Simulation summary

At the PET-OMAD-S (machine-learned potential) level, Cd4SSeTe2 (P3m1) shows a lowest optical phonon at the zone centre (negative if imaginary) of 24.40 cm⁻¹.
At the DFT-PBEsol level, Co2FeGa (P4/mmm) (on the lattice of Co2FeAl) shows a lowest optical phonon at the zone centre (negative if imaginary) of 125.6 cm⁻¹.
At the DFT-r2SCAN level, AlB2P2Sb (P3m1) shows a lowest optical phonon at the zone centre (negative if imaginary) of 102.2 cm⁻¹, a mean lattice thermal conductivity at 300 K of 53.43 W/(m K), a lattice thermal conductivity across the c axis at 300 K of 61.67 W/(m K), a lattice thermal conductivity along the c axis at 300 K of 36.94 W/(m K) and a mean lattice thermal conductivity at 300 K with a single isotope of each element of 55.58 W/(m K).
At the DFT-r2SCAN level, rhombohedral CdHgZn5S7 (R3m, #160) shows a lowest optical phonon at the zone centre (negative if imaginary) of 22.06 cm⁻¹.
According to DFT-r2SCAN, orthorhombic MgHg2Se2Te (Imm2, #44) has a lowest optical phonon at the zone centre (negative if imaginary) of 20.65 cm⁻¹.
At the HISS level, cubic BaThF6 (Fm-3m, #225) shows a lowest optical phonon at the zone centre (negative if imaginary) of 34.79 cm⁻¹.
At the DFT (LDA) level, rhombohedral Bi2Se3 (-1.5% [0001] uniaxial strain) shows a lowest optical phonon at the zone centre (negative if imaginary) of 47.28 cm⁻¹.
According to DFT-HSE06, monoclinic Sc4PAsBi2 (P2/m, #10) has a lowest optical phonon at the zone centre (negative if imaginary) of 70.51 cm⁻¹.
At the DFT-r2SCAN level, LiNbO3-type LiTaO3 (+0.8% (10-10) biaxial strain) shows a lowest optical phonon at the zone centre (negative if imaginary) of 143.1 cm⁻¹, a mean electronic relative permittivity of 4.606 and a long-wavelength refractive index (mean over directions) of 2.146. Experimentally, unstrained LiTaO3 (R3c) has an electronic permittivity of 4.73 (single crystal, at 500 nm, in the basal plane, square of index near 500 nm, not long-wavelength limit) and a refractive index of 2.18.
At the DFT-r2SCAN level, tetragonal Li2TlGaTe4 (I-4, #82) (-1% [001] uniaxial strain) shows a lowest optical phonon at the zone centre (negative if imaginary) of 41.06 cm⁻¹, a mean electronic relative permittivity of 7.696 and a long-wavelength refractive index (mean over directions) of 2.774.
According to PET-OMat-S (machine-learned potential), monoclinic Ag10InSn (C2/m, #12) (-3% (001) biaxial strain) has a lowest optical phonon at the zone centre (negative if imaginary) of 50.58 cm⁻¹.
At the DFT-PBEsol level, tetragonal MgCaTe2 (P4/mmm, #123) shows a lowest optical phonon at the zone centre (negative if imaginary) of 40.27 cm⁻¹.